Computed values

- monoclinic AlZn5Ni6 (P2/m): GGA-PBEsol resistivity ρ at 300 K 4.4 micro-ohm cm
- tetragonal Sc3Ge (P42/n): r2SCAN, from the Fermi surface average plasma frequency 1.29 eV
- orthorhombic Co4ThNd (Pmmm): r2SCAN+DMFT at 600 K with a fixed double counting, paramagnetic, from the conductivity under 0.5 eV DMFT plasma frequency from the optical conductivity below 0.5 eV 3.20 eV
- monoclinic PbGeSe2 (Pm): r2SCAN+rVV10 r2SCAN Boltzmann-transport lattice thermal conductivity κl along the best-conducting direction at room temperature 2.17 W m⁻¹ K⁻¹
- TiNbB4 (P6/mmm): anisotropic Eliashberg theory in r2SCAN r2SCAN superconducting critical temperature from the anisotropic Eliashberg equations with any spin–orbit coupling (SOC) correction applied 0.0 K
- tetragonal Al6CuLa (113) (P4/mmm): r²SCAN surface formation energy 1.09 J/m²
- SrLa8Co4 (I4/m): r²SCAN mean atomic volume 31.9 Å³ per atom
- tetragonal CdTm2Ge2 (301) (P4/mbm): r²SCAN work function 3.71 eV